ZnMnF4 [C2/c] | PBEsol (remark: doubtful) | hole effective mass (harmonic mean over directions) 3.740 mₑ